Calculated properties

Formula; Method; Remark; Valence offset (film less substrate) [eV]; Conduction offset (film less substrate) [eV]
P31c Ge3N4(10-10) on Pm-3m SrTiO3(100); r²SCAN+rVV10 with HSE06 band edges; -; 1.53; 2.02
OsAs₂(010)/Ga₄GeO₈(201̄) junction; r²SCAN+rVV10 with HSE06 band edges; -; 3.55; 0.556
AlInP₂(112) [zincblende (110)]/WSe₂(0001) junction; r²SCAN+rVV10 with HSE06 band edges; -; -0.674; 0.0977
Pnma SrSnO3(010) on I4/mmm Sr2TiO4(001); r²SCAN+rVV10 with HSE06 band edges; -; 0.0479; 0.0871
BaSiO₃(001)/Sb₂Te₃(0001) junction; r²SCAN+rVV10 with HSE06 band edges; -; -1.96; 4.29
KF(100)/rhombohedral MoS₂(0001) junction; r²SCAN+rVV10 with HSE06 band edges; -; -2.38; 4.61
trigonal Pr₂O₃(011̄1)/TaON(100) junction; r²SCAN+rVV10 with HSE06 band edges; 4f levels left out; -0.358; 1.76
ZnWO₄(110)/Ca₂ZnN₂(001) junction; r²SCAN+rVV10 with HSE06 band edges; -; -3.78; -1.03
ZnSe(100)/Na₂Se(111) junction, coincidence cell 2; r²SCAN+rVV10 with HSE06 band edges; -; 0.796; 0.190
MgI₂(0001)/Te₂O₅(001) junction; r²SCAN+rVV10 with HSE06 band edges; -; 1.49; 2.29
Ag₂SiS₃(001)/SiC₂N₄(100) junction; r²SCAN+rVV10 with HSE06 band edges; -; 3.03; -0.0255
Pb₂OClF(001)/TiO₂(110) [P4₂/mnm] junction; r²SCAN+rVV10 with HSE06 band edges; -; 0.112; 0.0742
P-43m Cu3NbSe4(110) on I-42d CuGaS2(101); r²SCAN+rVV10 with HSE06 band edges; -; -0.0594; -0.0946
LiRhO₂(0001)/GaP(110) junction; r²SCAN+rVV10 with HSE06 band edges; -; 0.575; 1.75
BeTe(110)/MoSe₂(0001) junction; r²SCAN+rVV10 with HSE06 band edges; -; -0.165; 0.817
P4/nmm NdSF(001) on Pm-3m BaSnO3(110), fit 2; r²SCAN+rVV10 with HSE06 band edges; 4f levels left out; 2.35; 1.82
ZrS₂(0001)/La₂SiO₅(101̄) junction; r²SCAN+rVV10 with HSE06 band edges; -; 0.153; -4.42
GdAlO₃(001)/InAs(110) junction; r²SCAN+rVV10 with HSE06 band edges; 4f levels left out; -3.20; 3.35
HfO₂(001) [Pbca]/BaHBr(001) junction; r²SCAN+rVV10 with HSE06 band edges; -; -2.27; -0.342
P21/m TiS3(001) on F-43m InP(110); r²SCAN+rVV10 with HSE06 band edges; -; -0.259; -0.555
RuSi(100)/LiCoO₂(0001) junction; r²SCAN+rVV10 with HSE06 band edges; -; 1.49; -2.07
NaBr(100)/UO₃(100) junction; r²SCAN+rVV10 with HSE06 band edges; -; 0.0915; 3.09
Bi₂SiO₅(100)/Al₆Ge₅(101̄1) junction; r²SCAN+rVV10 with HSE06 band edges; -; -2.51; 0.419
BaPbO₃(110)/cubic ZrO₂(111) junction, coincidence cell 3; r²SCAN+rVV10 with HSE06 band edges; -; 0.394; -4.08
BeS(110)/Sr₃SiO(100) junction; r²SCAN+rVV10 with HSE06 band edges; -; -3.61; -0.210
ZnCl₂(100)/CaHBr(001) junction, coincidence cell 2; r²SCAN+rVV10 with HSE06 band edges; -; -1.60; -1.19
CaTiO₃(010)/KPrO₂(101̄4) junction, coincidence cell 2; r²SCAN+rVV10 with HSE06 band edges; 4f levels left out; 0.168; -0.930
P-3m1 Pr2O2S(01-11) on Fm-3m LiCl(100); r²SCAN+rVV10 with HSE06 band edges; 4f levels left out; 1.64; -2.38
Fm-3m Mg2Si(110) on R-3m RbNdO2(10-14); r²SCAN+rVV10 with HSE06 band edges; 4f levels left out; 3.23; -1.02
TlInSe₂(211)/CuGaSe₂(101) junction; r²SCAN+rVV10 with HSE06 band edges; -; -0.125; -0.540
Fm-3m CaS(100) on P4/nmm LaOF(001), fit 2; r²SCAN+rVV10 with HSE06 band edges; -; 1.59; -1.41
cubic CdSe(110)/Dy₂O₃(110) junction; r²SCAN+rVV10 with HSE06 band edges; 4f levels left out; 1.10; -3.00